DFT results

r2SCAN predicts that FeB3 [Pmm2] has a bulk modulus of 280 GPa.

the study of adsorption in HSE06+D4 (starting from r2SCAN+rVV10's structures) predicts that tetragonal ZnPtSe2 (001) [P42/mmc] has an adsorption energy of O by HSE06+D4 of 2.20 eV, an adsorption energy of S by HSE06+D4 of 0.55 eV and an adsorption energy of O less that of S by HSE06+D4 of 1.65 eV.

r2SCAN predicts that V_O^0 in scheelite-type barium molybdate [I41/a] has a change of the net moment by a vacancy of 0.00 μB.

r2SCAN predicts that monoclinic LiCu2Cd4Ga3S10 [C2] has a density of 4.31 g/cm³, an energy above competing phases of 52 meV/atom and a cohesive energy of 3.37 eV/atom.

r2SCAN predicts that ScTi3Ru6Si2 [Immm] has a net magnetic moment of 0.00 μB/atom.

r2SCAN+U+rVV10 predicts that triclinic Co16MoO4(TeO6)4(TeO3)3 [P1] has a net magnetic moment of 0.39 μB/atom.

r2SCAN+rVV10 gives tetragonal BaAc3SbTe3 [P4/mmm] a net magnetic moment of 0.00 μB/atom.

r2SCAN+U gives Ba3BeV4(PO4)8 [P1] a formation energy of -2.72 eV/atom.

r2SCAN predicts that monoclinic MgFeSi2N4 [Pc] has a shear modulus of 106 GPa and a Young's modulus of 271 GPa.

r2SCANh predicts that monoclinic AgBi23Al8O48 [Pm] has a calculated band gap of 1.58 eV.

r2SCAN predicts that monoclinic GaTi2Nb3O13 [P2/m] has a volume of 12.8 Å³/atom.

r2SCAN gives MgTa2C [P-3m1] a calculated band gap of 0.00 eV.

r2SCAN predicts that V_Cu^0 in orthorhombic Cu2InGaSe4 [Pmn21] (Cu-rich) has a formation energy of 0.15 eV.

PBEsol gives Nd2NiSn [Cmcm] (remark: 4f moments left out) a net magnetic moment of 0.00 μB/atom.

r2SCAN gives tetragonal HfZr2Si2 [P4/mbm] a bulk modulus of 142 GPa.

r2SCAN gives monoclinic LiLa3SnTe3 [P21/m] a net magnetic moment of 0.00 μB/atom.